Calculated properties

hydroxylated wurtzite ZnO(0001), with 5.6 bridging OH per nm², Sn atom (in C8H21N2Sn; bonded to 2 N and C, and to 2 O of the surface) of the adsorbed product of the step O-H* + Sn(tBu)(NMe2)3 → O-Sn(tBu)(NMe2)2* + HNMe2, coverage 0.92 per nm²
functional: r²SCAN+rVV10
remark: the slab has an unscreened polarization field; the product may have lower forms
internuclear distance of the tin-nitrogen bond: 2.20 Å
internuclear distance of the tin-carbon bond: 2.21 Å
closest Sn–O contact distance to the surface: 1.98 Å
d$_{max}$(Sn–O) to the surface: 2.19 Å
perpendicular height above the outermost heavy atom of the adsorbate-free substrate: 1.4 Å